compound, space group, functional, calculated band gap [eV]
Ti4PdSe8, "R-3m, rhombohedral", HSE, 0.0